Simulation summary

Task: estimate the rev-vdW-DF2 on r²SCAN+rVV10 geometries result for an Ti adatom on suspended graphene with a double vacancy in which 4 of the edge carbons are substituted by N (remark: the same calculation in r2SCAN+rVV10 missed its lab check).
Answer: binding energy at the most stable site, relative to the free atom (positive = bound) 8.41 eV, transition-state energy relative to the isolated atom, for passage through the sheet -7.96 eV, energy relative to an adatom on the pristine sheet at its deepest site -6.65 eV and ΔE_TS for passing through the sheet (ref. adatom on pristine sheet) -6.20 eV